Simulation summary

[r2SCAN+rVV10 shifted to the HSE06 gap] Ba₄In₂O₇ (Cmcm): direct absorption onset at α = 1 μm⁻¹ = 3.06 eV, theoretical optical absorption onset relative to E_g = 0.18 eV, direct absorption onset at α = 10 μm⁻¹ = 4.34 eV, optical absorption coefficient for vertical transitions at a wavelength of 589 nm = 0.00 per μm, limiting efficiency of a 0.5-micrometre-thick solar cell based on the direct absorption spectrum = 3.6 %
[r2SCAN shifted to the HSE06 gap+SOC] monazite-type BiPO4 (P21/c): direct absorption onset at α = 1 μm⁻¹ = 4.71 eV, theoretical optical absorption onset relative to E_g = 0.09 eV, direct absorption onset at α = 10 μm⁻¹ = 4.94 eV, optical absorption coefficient for vertical transitions at a wavelength of 589 nm = 0.00 per μm, limiting efficiency of a 0.5-micrometre-thick solar cell based on the direct absorption spectrum = 0.0 %